Calculated properties

* As2 Ba1 Ga2 (P2_1/c): derived from HSE06, and from the study of doping limits (r²SCAN+rVV10, against HSE06's band edges) width of the Fermi-level window between the doping limits 1.96 eV
* N3 Sc1 Y2 (C2/m): DFT-HSE06 total magnetic moment per atom 0.0 μB per atom
* Bi1 S6 Y3 (P2_1/m): DFT-HSE06 computed minimum direct band gap 2.71 eV
* Cs2 Hf1 S3 (Cmcm): DFT-HSE06 computed minimum direct band gap 2.98 eV, computed band gap in the presence of spin-orbit coupling 2.98 eV